Calculated properties

compound  system  theory  remark  result
B diffusion along the coincidence interface of Mo(110) with β-Si$_3$N$_4$(0001)  15:2 heterointerface supercell, azimuthal angle 19.5°, misfit strain of 3.6% and 1.5% accommodated in Si$_3$N$_4$  PBEsol  the same calculation in r2SCAN missed its lab check; an idealized interface; some host atoms leave their sites in the lowest form  activation energy including any defect formation (along [-111]) 2.26 eV; activation energy including any defect formation (along [1-12]) 1.78 eV; activation energy in the easiest direction minus the bulk's 0.54 eV; activation energy in the easiest direction minus the bulk's, plus the segregation energy -1.67 eV
SnF4(001)  reaction Sn* + 4 F* + 2 SiI4(g) → Sn vacancy + SnF2I2(g) + 2 SiFI3(g) at a top Sn atom (originally bonded to 6 F), 1.65 nm² cell  HSE06-D3(BJ)//r²SCAN+rVV10  r2SCAN+rVV10 missed its lab check on which materials etch  overall reaction energy per atom removed 1.66 eV
Cu substituting for Ru at the coincidence interface of RuAl(110) with Ta-terminated WC-type TaN(0001)  one solute atom per 1.51 nm², matched at 6:10 surface cells, rotated by 24.7°, TaN strained by 1.6% and -0.5%  PBEsol  not checked against measurements; an idealized interface, with no sites tried inside the TaN  segregation energy from a substitutional site in bulk RuAl (negative if bound) (most stable site) 0.03 eV
gas-phase reaction LaCp2(SH) → LaCp2 + SH  -  a collision-limit estimate on r²SCAN-D4//PBE0-D3(BJ)  not checked against measurements  log10 of an upper bound on the high-pressure rate constant in s⁻¹ (200 °C) -24.8; log10 of an upper bound on the high-pressure rate constant in s⁻¹ (300 °C) -17.4; log10 of an upper bound on the high-pressure rate constant in s⁻¹ (400 °C) -12.2
4-atom nickel cluster on the (111) surface of iridium  best structure from the search, no reaction with the substrate  r²SCAN+rVV10  this method missed its lab check  binding energy per atom against isolated adatoms (positive if bound) 0.24 eV; energy to detach one atom as an isolated adatom 0.22 eV; energy per atom relative to the bulk metal 0.55 eV; binding energy per atom against free atoms (positive if bound) 4.30 eV; energy to split into adsorbed clusters of 2 and 2 atoms 0.66 eV
amorphous In-Ga-Zn oxide (In:Ga:Zn = 2:1:3)  Zn atom (bonded to 4 O; 3.10 Å from the defect) at interstitial H (charge +1; as a hydroxyl; nearest metals Ga at 2.5 Å, In at 2.5 Å, Ga at 2.8 Å, Zn at 2.9 Å and In at 2.9 Å)  r²SCAN  not checked against measurements; a learned potential made the glass; without the cell's charged background, about 0.2 eV higher per unit of positive charge; with the core hole its sign may differ  initial-state Zn 1s binding-energy shift (relative to its element's mean in the defect-free film) -0.09 eV; initial-state Zn 1s binding-energy shift (relative to the same atom without the defect) 0.09 eV
a-InGaZnO (In:Ga:Zn = 1:4:1)  O atom (bonded to 1 In and 2 Ga; 2.37 Å from the defect) at interstitial H (charge -1; as a hydroxyl; nearest metals Ga at 2.4 Å, Zn at 2.4 Å, Ga at 2.5 Å, Ga at 2.5 Å and In at 2.8 Å)  LAK on r²SCAN geometries  such values missed their lab check; a learned potential made the glass; metals trap two of the electrons, and in HSE06 such forms are almost never as stable as charge +1  quadrupole coupling C_Q of ¹⁷O 4.89 MHz
unsupported 3-cation-layer (111) slab cleaved from ferroelectric o-Hf$_{0.5}$Zr$_{0.5}$O$_2$ (Pca21)  polar axis: c, ordering: alternate Hf/Zr planes, surface substitution: O → 2 F, count on each face: 4 per 45 Å² cell  HSE06 on r²SCAN+rVV10 geometries  not checked against measurements; it may have no barrier to the lower form; only metastable; the k-mesh can miss a band edge  electron affinity (polarization's negative face) 5.00 eV